Calculated properties

Formula	Symmetry	Case	Functional	Remark	Ionisation energy [eV]
ZrHf2N4(130) surface	Cmcm, No. 63	outermost layer N, subsurface Zr, from the bulk band edges	HSE06	-	4.45
Cu3SnP4O16(101) surface	Pm, No. 6	outermost layer 2 O, subsurface O, from the bulk band edges	r²SCAN	-	7.81
Ca3GeN3(10-11) surface	R-3, No. 148	outermost layer Ca, subsurface N, from the bulk band edges	r²SCAN	-	2.64
TmNiBi	F-43m	(110) surface, ending in TmNiBi over TmNiBi, from the bulk band edges	HSE06	4f levels left out	3.60